Q: What does DFT (PBE) give for Si2N2O in Cmc21 (-1% uniaxial strain along [100])?
A: The E_strained − E_unstrained is 1.109 meV/atom and the uniaxial tensile stress (negative in compression) is -2.740 GPa.

Task: estimate the PET-OMAD-S (machine-learned potential) result for ZrCuPb in P63/mmc ((0001)-plane biaxial strain: +2.4%).
Answer: E_strained − E_unstrained 11.18 meV/atom and average in-plane stress (tensile positive) 3.639 GPa

Q: What does PET-OMat-S (machine-learned potential) give for Ti6AlSiC4 in P-6m2 (+2% biaxial strain in the (0001) plane)?
A: The E_strained − E_unstrained is 11.10 meV/atom and the average in-plane stress (tensile positive) is 6.911 GPa.

Q: What does DFT (PBEsol) give for zirconium nitride fluoride in F-43m (under uniaxial strain of -0.5% in the [001] direction)?
A: The E_strained − E_unstrained is 0.431 meV/atom and the uniaxial tensile stress (negative in compression) is -2.008 GPa.

Task: estimate the MEAM (force field) result for Fe3Co in Cmmm (-0.75% uniaxial strain along [001]).
Answer: E_strained − E_unstrained 0.451 meV/atom and uniaxial tensile stress (negative in compression) -1.659 GPa

Q: What does DFT (PBEsol) give for Li3PS4 in I-42m (-2% uniaxial strain along [110])?
A: The E_strained − E_unstrained is 0.688 meV/atom and the uniaxial tensile stress (negative in compression) is -0.586 GPa.

Task: estimate the PBE+D3(BJ) result for S in P3121 (+2.25% biaxial strain in the (0001) plane, other dimensions held).
Answer: E_strained − E_unstrained 1.016 meV/atom and average in-plane stress (tensile positive) 0.371 GPa

Task: estimate the GFN1-xTB (tight binding) result for boron arsenide in P63/mmc ((0001)-plane biaxial strain: -3%).
Answer: E_strained − E_unstrained 60.92 meV/atom and average in-plane stress (tensile positive) -20.93 GPa